First-principles data

PBE gives barium silicide (space group Fddd) an average DOS within approximately ±0.4 eV of the Fermi level of 0.300 states/eV per atom.
PBE gives the (10-10) surface of cobalt monoaluminide (space group R-3m) (3.9 Å slab) a work function Φ of 4.01 eV.
PBEsol predicts that SiCO4 (space group C2221) has an E_form of -1.92 eV per atom.
Stillinger-Weber (force field) gives Cd5S3Te2 (space group I-4m2) a V/N of 28.2 A^3/atom.